BrCuO2 (11-20) surface [R-3m, No. 166], film thickness 9.4 Å by r2SCAN -> magnetization M 0.25 μB/atom
intermetallic FePd4CoPt3 [Cm, No. 8] by r2SCAN -> magnetization M 0.85 μB/atom
manganese rhodium germanide Mn2Rh3Ge, (010)-cut slab, thickness ≈ 13 Å, indices referred to the ordered cell, Fe substituted for the outermost Mn by PBEsol -> magnetization M 1.43 μB/atom
intermetallic TaMn5Al4 (110) surface [P4/mmm, No. 123], film thickness 8.4 Å by r2SCAN -> magnetization M 1.48 μB/atom